First-principles data

a shorted capacitor of polar (Pca21) Hf0.5Zr0.5O2 (001) between W(110) electrodes, 8 cation planes thick, ordered alloy, bcc W strained to fit the film, abrupt single-domain model, polarization counted from cubic fluorite, with Zr in place of all the outermost cations at its top interface, polarized away from the top interface, at the interface that the polarization points toward by r²SCAN+rVV10 (remark: not checked against measurements) -> Hf(film)–W(electrode) contacts per unit interface area 15.1 per nm², minimum Hf(film)–W(electrode) interatomic distance d_min 2.85 Å, average length of interfacial contacts between Hf atoms of the film and W atoms of the electrode 3.30 Å